## InGaZnO₄ (P2/m, No. 10), tungsten–fluorine defect pair (W_In–Fᵢ), cations ordered, In site, first shell of 6 O with mean distance 2.19 Å, m_tot = 0 μB at q = +2 and 1 μB at q = +1, metastable (not lowest-energy) state at q = +1
r2SCAN results
remark: this method missed its lab check
transition level above valence band (+2/+1): 1.53 eV
transition level below conduction band (+2/+1): 0.26 eV

## 4H-SiC (P6₃mc, No. 186), boron–magnesium defect pair (B_Si–Mg_Si), energetically preferred configuration in each charge state
HSE06 results
remark: the spin is unsure; not checked against measurements
transition level above valence band (0/-1): 0.67 eV
pressure coefficient of the transition level's height above the valence band (0/-1): 1 meV/GPa
pressure coefficient of the transition level's depth below the conduction band (0/-1): 1 meV/GPa

## wurtzite GaN (P63mc), Be on Ga's site next to interstitial F, in its lowest form at each charge
HSE06 results
remark: not checked against measurements
transition level above valence band (0/-1): 1.67 eV
pressure coefficient of the transition level's height above the valence band (0/-1): 8 meV/GPa
pressure coefficient of the transition level's depth below the conduction band (0/-1): 30 meV/GPa